Cs2RbInF6 (space group No. 225) by PBEsol → lattice constant a 9.435 angstrom, mass per unit volume 4.588 g/cm^3, mean NN distance 2.391 angstrom, shortest Rb–X distance (X in the first shell) 2.634 angstrom, longest Rb bond length in the first coordination shell 2.634 angstrom
CaTiO2Se (space group No. 38) by PBE → lattice constant a 5.140 angstrom, unit-cell parameter b 5.671 angstrom, cell length c 5.710 angstrom, mass per unit volume 3.969 g/cm^3, mean NN distance 2.162 angstrom
CeNO4 (space group Cmcm), -3% uniaxial strain along [100] by PBE → lattice constant a 5.127 angstrom, unit-cell parameter b 9.322 angstrom, cell length c 8.453 angstrom, mass per unit volume 3.586 g/cm^3, mean NN distance 1.566 angstrom, shortest N–X distance (X in the first shell) 1.290 angstrom
Mg2Ag3In3 (space group No. 187), (0001) in-plane biaxial strain of +2.4% by PBE → lattice constant a 6.507 angstrom, cell length c 4.668 angstrom, mass per unit volume 6.953 g/cm^3, mean NN distance 2.976 angstrom, shortest Mg–X distance (X in the first shell) 2.936 angstrom, longest Mg bond length in the first coordination shell 3.255 angstrom
Mg2PCl (space group No. 160), (0001) in-plane biaxial strain of +1.2% by PBE → lattice constant a 4.302 angstrom, cell length c 19.68 angstrom, mass per unit volume 1.817 g/cm^3, mean NN distance 2.487 angstrom, shortest P–X distance (X in the first shell) 2.389 angstrom, longest P bond length in the first coordination shell 2.497 angstrom
La2ScTiO6 (space group No. 123), under 6 GPa by PBE → lattice constant a 5.614 angstrom, cell length c 3.977 angstrom, mass per unit volume 6.181 g/cm^3, mean NN distance 2.127 angstrom, shortest O–X distance (X in the first shell) 1.938 angstrom, longest O bond length in the first coordination shell 2.032 angstrom
In3Ga2AsSb4 (space group R3m), -2.4% biaxial strain in the (0001) plane by PBEsol → lattice constant a 4.334 angstrom, cell length c 55.34 angstrom, mass per unit volume 5.788 g/cm^3, mean NN distance 2.662 angstrom, shortest Ga–X distance (X in the first shell) 2.593 angstrom, longest Ga bond length in the first coordination shell 2.651 angstrom
LaTe3, atomically thin sheet by PBEsol → lattice constant a 4.370 angstrom, mean NN distance 3.156 angstrom, out-of-plane distance between the outermost atoms 9.382 angstrom
Ga4Se3S (space group No. 156) by r²SCAN+D3(BJ) → lattice constant a 3.711 angstrom, cell length c 31.83 angstrom, mass per unit volume 4.793 g/cm^3, mean NN distance 2.419 angstrom, shortest S–X distance (X in the first shell) 2.367 angstrom, longest S bond length in the first coordination shell 2.368 angstrom
SiC (space group P3m1) by PBEsol → lattice constant a 3.080 angstrom, cell length c 12.60 angstrom, mass per unit volume 3.216 g/cm^3, mean NN distance 1.886 angstrom; vs observed: SiC (phase not stated): density 3.18 g/cm³
GeSi5N8 (space group No. 6), (001) in-plane biaxial strain of -1.6% by PBE → lattice constant a 7.598 angstrom, unit-cell parameter b 2.909 angstrom, cell length c 7.779 angstrom, mass per unit volume 3.596 g/cm^3, mean NN distance 1.740 angstrom, shortest N–X distance (X in the first shell) 1.724 angstrom
Rb2ZnV2O7 (space group No. 9) by PBE+U → lattice constant a 7.460 angstrom, unit-cell parameter b 14.33 angstrom, cell length c 10.04 angstrom, lattice angle β of the conventional cell 109.6 deg